CdTiSeO<sub>6</sub> (space group P312, #149) was studied in DFT-PBEsol, where its elastic constant C33 equals 145.9 GPa, its elastic constant C44 equals 33.51 GPa, its Poisson's ratio (Hill average) equals 0.333, its longitudinal speed of sound in a polycrystal equals 6.025 km/s, its transverse speed of sound in a polycrystal equals 3.013 km/s and its elastic Debye temperature equals 445.9 K.
Within DFT-PBEsol, MgYCu<sub>2</sub> (space group P6<sub>3</sub>/mmc, #194) is found to have an elastic constant C33 of 128.3 GPa, an elastic constant C44 of 35.96 GPa, a Poisson's ratio (Hill average) of 0.315, a longitudinal speed of sound in a polycrystal of 4.700 km/s, a transverse speed of sound in a polycrystal of 2.440 km/s and an elastic Debye temperature of 309.8 K.
Within DFT-PBEsol, NbMoSi2 (space group P3m1) is found to have an elastic constant C33 of 320.3 GPa, an elastic constant C44 of 169.0 GPa and a Poisson's ratio (Hill average) of 0.383.
Within DFT-PBEsol, La<sub>6</sub>Ti<sub>3</sub>O<sub>2</sub> (space group I4/mmm, #139) is found to have an elastic constant C33 of 51.84 GPa, an elastic constant C44 of 14.08 GPa, a Poisson's ratio (Hill average) of 0.238, a longitudinal speed of sound in a polycrystal of 3.134 km/s, a transverse speed of sound in a polycrystal of 1.838 km/s and an elastic Debye temperature of 208.7 K.
HfZrSnC (space group P-6m2, #187) was studied in DFT-PBEsol, where its elastic constant C33 equals 262.1 GPa, its elastic constant C44 equals 101.3 GPa, its Poisson's ratio (Hill average) equals 0.232, its longitudinal speed of sound in a polycrystal equals 5.294 km/s, its transverse speed of sound in a polycrystal equals 3.126 km/s and its elastic Debye temperature equals 398.9 K.
Within HSE06+D3(BJ), TiMoS<sub>3</sub>Se (space group P3m1, #156) is found to have an elastic constant C33 of 73.52 GPa, an elastic constant C44 of 16.65 GPa and a Poisson's ratio (Hill average) of 0.246.
Within DFT-PBEsol, In5GaN5As (space group P3m1) is found to have an elastic constant C33 of 200.2 GPa, an elastic constant C44 of 20.48 GPa, a Poisson's ratio (Hill average) of 0.365, a Vickers hardness (empirical estimate) of 5.052 GPa, a longitudinal speed of sound in a polycrystal of 4.875 km/s and a transverse speed of sound in a polycrystal of 2.245 km/s.
TiNb2Si2 (space group P4/mbm) was studied in DFT-PBEsol, where its elastic constant C33 equals 323.1 GPa, its elastic constant C44 equals 150.5 GPa, its Poisson's ratio (Hill average) equals 0.222, its longitudinal speed of sound in a polycrystal equals 7.659 km/s, its transverse speed of sound in a polycrystal equals 4.581 km/s and its elastic Debye temperature equals 608.2 K.